{"compound": "LaPdAl5", "space_group": "P4/mmm", "method": "LDA+U", "DOS within ~0.2 eV of E_F [states/eV per atom]": 0.406}
{"compound": "GeSbF5", "space_group": "P1", "method": "vdW-DF-C09", "remark": "doubtful", "hole effective mass (harmonic mean over directions) [m₀]": 5.359}
{"compound": "Pt6Mn5Cu", "space_group": "C2/m", "method": "HSEsol", "remark": "not the ground state", "net spin moment [Bohr magnetons per atom]": 1.93}
{"compound": "TlSbF6", "space_group": "R-3", "method": "TM", "volume per atom [A^3/atom]": 15.1}
{"compound": "C3H5AuClN", "space_group": "P21/m", "method": "rVV10", "hole effective mass (harmonic mean over directions) [m₀]": 3.310}
{"compound": "Sn7S5Se2", "space_group": "R-3m", "system": "using the Pb7S5Se2 cell parameters", "method": "r2SCAN meta-GGA", "mean distance to the closest neighbouring atom [Å]": 3.004, "mean distance d_avg of the 6 nearest atoms from the Sn site [Å]": 3.016}
{"compound": "dibismuth triselenide", "space_group": "C2/m", "system": "under 3 GPa pressure", "method": "HSE06+D3", "a [Å]": 14.54, "cell length b [Å]": 3.968, "unit-cell parameter c [Å]": 9.043, "theoretical density [g/cm3]": 8.346, "mean distance to the closest neighbouring atom [Å]": 2.723, "distance from bismuth to the closest atom in its first coordination shell [Å]": 2.711, "experimental value": "Bi2Se3 (R-3m) at ambient pressure: density 7.51 g/cm³ (298 K)"}
{"compound": "C16H10HgN4O2", "space_group": "P-1", "method": "HSE06+D3(BJ)", "remark": "doubtful: the cell isn't fully relaxed", "computed lowest direct bandgap [eV]": 2.889, "hole effective mass (harmonic mean over directions) [m₀]": 1.553}
{"compound": "FeSnPb", "space_group": "Ima2", "system": "using the RuSnPb cell parameters", "method": "DFT (PBEsol)", "DOS within ~0.2 eV of E_F [states/eV per atom]": 0.939, "spin polarization around the Fermi energy [%]": -47.78, "largest atomic spin magnetic moment [Bohr magnetons]": 2.157}
{"compound": "NiW8", "space_group": "I4/mmm", "method": "EAM (force field)", "volume per atom [A^3/atom]": 15.5}
{"compound": "LuNiIn2", "space_group": "Cmcm", "method": "PBEsol+DMFT", "maximum long-time d-shell magnetic moment in the paramagnetic phase [Bohr magnetons]": 0.031, "largest instantaneous d-electron local moment [Bohr magnetons]": 0.980, "quasiparticle mass renormalization": 1.080}
{"compound": "C4H10N4O2", "space_group": "P-1", "system": "under 4 GPa pressure", "method": "HSE06+D3", "longest N–X distance (X = first-shell neighbor) [Å]": 1.021, "relative change in volume ΔV/V_0 [%]": -14.69}
{"compound": "CoPd7", "space_group": "Fm-3m", "method": "PET-OMat-S (machine-learned potential)", "Hill shear modulus [GPa]": 52.17, "E_VRH [GPa]": 140.9, "elastic constant C11 [GPa]": 192.9, "elastic constant C12 [GPa]": 138.6, "elastic constant C44 [GPa]": 80.60, "Poisson's ratio (Hill)": 0.350}
{"compound": "Cd2HgZnS4", "space_group": "Pm", "method": "r2SCAN meta-GGA", "electron effective mass [m₀]": 0.13}
{"compound": "InB4P3Sb2", "space_group": "R3m", "method": "rev-vdW-DF2", "power reflection coefficient at 589 nm [%]": 36.19, "n(589 nm)": 3.990, "imaginary refractive index (589 nm)": 0.335, "n(193 nm)": 1.580, "imaginary refractive index (193 nm)": 2.949}
{"compound": "ScNi4Li", "space_group": "F-43m", "method": "PBEsol+DMFT", "maximum long-time d-shell magnetic moment in the paramagnetic phase [Bohr magnetons]": 0.104, "largest instantaneous d-electron local moment [Bohr magnetons]": 1.002, "quasiparticle mass renormalization": 1.465}
{"compound": "Sn2S3Te", "space_group": "P3m1", "method": "rev-vdW-DF2", "DOS within ~0.2 eV of E_F [states/eV per atom]": 0.261}
{"compound": "CsCl-type AgLi", "method": "r2SCAN meta-GGA", "computed bandgap energy [eV]": 0.00}
{"compound": "KMg3CdP3", "space_group": "Pmm2", "method": "DFT (PBEsol)", "wavenumber of the lowest-lying optical phonon at the Brillouin zone centre (negative if imaginary) [cm-1]": 40.25, "mean electronic dielectric constant ε_∞": 7.749, "directionally averaged long-wavelength refractive index": 2.784}
{"compound": "Sr2HgPBi", "space_group": "P21/m", "method": "MACE-MPA-0 (machine-learned potential)", "heat of formation [eV atom⁻¹]": -0.77}
{"compound": "Hf2TiPd2Ni2Bi4", "space_group": "Pm", "system": "under 8 GPa pressure", "method": "PET-OMat-S (machine-learned potential)", "volume per atom [A^3/atom]": 19.5}
{"compound": "dialuminum tritelluride", "space_group": "I41md", "system": "uniaxial [110] strain of +3.6%", "method": "CHGNet 0.3.0+D3(BJ) (machine-learned potential)", "strain energy [meV atom⁻¹]": 0.998, "uniaxial stress (+ tensile, − compressive) [GPa]": 0.384}
{"compound": "CaLa2HfO6", "space_group": "R-3", "method": "HSE06 hybrid DFT", "onset of the high-absorption region (α ≥ 10/μm) [eV]": 6.638, "power reflection coefficient at 589 nm [%]": 10.59, "n(589 nm)": 1.965, "imaginary refractive index (589 nm)": 0.000, "n(193 nm)": 2.607, "imaginary refractive index (193 nm)": 0.024}
{"compound": "Mg3HgZn2S6", "space_group": "Cm", "method": "PET-OMAD-S (machine-learned potential)", "remark": "without LO-TO splitting", "top zone-centre optical mode [cm-1]": 359}